Calculated properties

At the HSE06 level, W on Al's site in wurtzite AlN (space group P63mc) (charge +1, spin 1, about C3v symmetry, nucleus: Al with 4 N at 1.86 to 1.92 Å, 2.96 Å from the atom with the most spin, mean of 3 alike) (remark: the isotropic part lacks core polarization) shows a principal ²⁷Al hyperfine coupling of smallest magnitude of 16.5 MHz, an intermediate-magnitude principal component of A(²⁷Al) of 17.2 MHz and a ²⁷Al principal hyperfine constant Aii (largest in magnitude) of 19.4 MHz.
At the HSE06 level, the F_O defect in a-Ga-Zn-O (Ga/Zn = 1/2) (at an O site originally bonded to Ga at 1.89 Å, Ga at 1.95 Å, Zn at 2.09 Å, Zn at 2.15 Å) (remark: a learned potential made the glass; not checked against measurements; one site in one model; may include the glass's own relaxation) shows an E_CBM - E(+/−) of -0.16 eV.
At the HSE06 on r2SCAN geometries level, a Zn atom (bonded to 4 O; 3.97 Å from the defect) at an O vacancy holding one H (charge -1; as H on metal; the missing O was bonded to 4 Zn; nearest metals Zn at 1.7 Å, Zn at 1.8 Å, Zn at 1.9 Å, Zn at 2.1 Å and Zn at 3.2 Å) in amorphous In-Zn-O with In:Zn = 1:5 (remark: such values missed their lab check; a learned potential made the glass; it may ionize in a larger cell; metals trap two of the electrons, and in HSE06 such forms are almost never as stable as charge +1) shows a C_Q(⁶⁷Zn) of 21.3 MHz.
According to r2SCAN+rVV10, the ligand transfer F* + AlCl2(CH3) → Cl* + AlFCl(CH3), which hands Cl to a top Si atom (originally bonded to 3 N and 1 F) on β-Si3N4(0001) at a coverage of 6.0 F nm⁻² plus 6.0 NH nm⁻² (1.50 nm² cell) has a zero-point correction to the activation barrier from the adsorbed state of -0.02 eV, a ZPE correction to ETS (referenced to separated reactants) of 0.02 eV, a zero-point vibrational energy correction to the adsorption energy before reaction of 0.04 eV and a zero-point correction to ΔEr, non-interacting reactants to non-interacting products of -0.01 eV.
According to DD-PBE0 on HSE06 geometries, a complex of a germanium-for-aluminum substitution and a calcium-for-aluminum substitution in sapphire (aluminium oxide) (charge +1, spin 1/2, about C1 symmetry, nucleus: Al with 6 O at 1.80 to 2.18 Å, 2.18 Å from the atom with the most spin) has a ²⁷Al quadrupolar coupling constant of -6.82 MHz and a site spin magnetisation (Voronoi-cell integration) of -0.008 electrons.
According to PBE0-D3(BJ)//ωB97X-D3(BJ), the gas-phase protolysis GeH4 + (CH3)3CNH2 → GeH3NHC(CH3)3 + H2 has a ΔrH(298 K) of 17.0 kJ mol⁻¹.
According to transition-state theory on PBEsol, a single Co adatom at a square-microfacet (A-type) step on the Zr(0001) surface (remark: the same calculation in r2SCAN+rVV10 missed its lab check on barriers; functionals disagree on its spin) has a Γ_edge per path for hops along the step foot at 25 °C of 5.1 s⁻¹, a Γ_edge per path for hops along the step foot at 100 °C of 1300 s⁻¹, a Γ_edge per path for hops along the step foot at 250 °C of 680000 s⁻¹ and a Γ_edge per path for hops along the step foot at 400 °C of 2.2e+07 s⁻¹.
According to HISS, an H interstitial near the HfO2/GaN(0001) interface (1.1 Å into the amorphous HfO2 from interface 1, the Ga face, (0001), of GaN against HfO2, bonded to 1 O at charge +1, bonded to 1 Ga + 1 Hf at charge -1) (remark: one site in one model; the H stays a proton, with its electrons on the stack's own atoms; its depth differs with its charge; the same calculation in HSE06 missed its lab check) has a spacing of the (q/q−1) and (q+1/q) charge transition levels, U_eff = ε(q/q−1) − ε(q+1/q), at q = 0 of -3.83 eV.